Computed values

| Compound | System | Theory | Remark | Transition level above valence band of 4H-SiC (+2/0) [eV] |
|---|---|---|---|---|
| V_O defect in the vicinity of the polar-face 4H-SiC/nitrided SiO$_{2}$ interface | 5.5 Å into the amorphous SiO2 from interface 1, the Si face, (0001), of 4H-SiC against nitrided SiO2, at a site bonded to 2 Si | HISS | one site in one model; not converged with the cell's size; the same calculation in HSE06 missed its lab check | 0.56 |